GeK₂Se₄Zr [I-42m] was studied in DFT-r2SCAN, where its heat of formation equals -1.2 eV atom⁻¹.
Al₇CoLi₃Ni₃ [R3m] was studied in DFT-r2SCAN, where its heat of formation equals -0.5 eV atom⁻¹.
KLiSe₃ [Cmc2₁] was studied in r²SCAN+rVV10, where its heat of formation equals -0.8 eV atom⁻¹.
hexagonal AsRuZr was studied in DFT-PBEsol, where its heat of formation equals -0.9 eV atom⁻¹.
AgAuMgO₄ [Imma] was studied in DFT-r2SCAN, where its heat of formation equals -0.8 eV atom⁻¹.
Within DFT-r2SCAN, CoLiSe₂ [P-3m1] is found to have a heat of formation of -0.7 eV atom⁻¹.
LuSBr [Pmmn] was studied in r²SCAN+D4, where its heat of formation equals -2.2 eV atom⁻¹.
Within DFT-r2SCAN, GeLa₃N [Pnma] is found to have a heat of formation of -1.1 eV atom⁻¹.
Within DFT-r2SCAN, Cu₂GaO₄Rh [R-3m] is found to have a heat of formation of -1.1 eV atom⁻¹.
Within DFT-r2SCAN, AlSiTi [Cmcm] is found to have a heat of formation of -0.5 eV atom⁻¹.
LaMg₂P₂ [P-3m1] was studied in r²SCAN+rVV10, where its heat of formation equals -1.2 eV atom⁻¹.
epsilon-hafnium dihydride was studied in DFT-r2SCAN, where its heat of formation equals -0.5 eV atom⁻¹. Experiment gives it a formation enthalpy of -133 kJ/mol (298 K).
Within r²SCAN+rVV10, BaMg2Pb2 [P4/nmm] is found to have a heat of formation of -0.5 eV atom⁻¹.
LiNaNb₂O₆ [P-31c] was studied in DFT-r2SCAN, where its heat of formation equals -2.8 eV atom⁻¹.
Within r²SCAN+rVV10, Cl₃InSn [Cmcm] is found to have a heat of formation of -1.1 eV atom⁻¹.
GePdTi [Pnma] was studied in DFT-r2SCAN, where its heat of formation equals -0.7 eV atom⁻¹.
Within DFT-r2SCAN, In₂Pt₃Sr [P6mm] is found to have a heat of formation of -0.8 eV atom⁻¹.
Within DFT-r2SCAN, InSnTe₂ [R-3m] is found to have a heat of formation of -0.3 eV atom⁻¹.
AsBr₂HfN [P2₁/m] was studied in r²SCAN+D4, where its heat of formation equals -1.3 eV atom⁻¹.
Within DFT-r2SCAN, BBaO₄Sc [P-6] is found to have a heat of formation of -3.2 eV atom⁻¹.
Within PBE0, Li9Cr2F15 [Cm] is found to have a heat of formation of -3.1 eV atom⁻¹.
LiNSr [P4₂/mmc] was studied in DFT-HSE06, where its heat of formation equals -0.5 eV atom⁻¹.
CdF₆Hg₂Sn [Pnnm] was studied in DFT-r2SCAN, where its heat of formation equals -2.0 eV atom⁻¹.
Within DFT-r2SCAN, NaLiCrO4 [Cmcm] is found to have a heat of formation of -2.1 eV atom⁻¹.
LaLuSe₃ [Cmcm] was studied in rev-vdW-DF2, where its heat of formation equals -2.0 eV atom⁻¹.
BaPbW2O8 [I-4m2] was studied in DFT-r2SCAN, where its heat of formation equals -2.4 eV atom⁻¹.
Sc4N3S [R-3m] was studied in DFT-r2SCAN, where its heat of formation equals -2.1 eV atom⁻¹.
Cu₂InZr₂ [P4/mbm] was studied in DFT-r2SCAN, where its heat of formation equals -0.3 eV atom⁻¹.
Within r²SCAN+rVV10, F₆KLiSi [F-43m] is found to have a heat of formation of -3.4 eV atom⁻¹.
Within r²SCAN+rVV10, BrN₄Rb [P4/mmm] is found to have a heat of formation of -0.6 eV atom⁻¹.
Within DFT-r2SCAN, GaO₂Rb [Cmce] (treated as non-magnetic) is found to have a heat of formation of -2.0 eV atom⁻¹.
Within DFT-r2SCAN, Be₂Li₄P₂S [I4/mmm] is found to have a heat of formation of -0.9 eV atom⁻¹.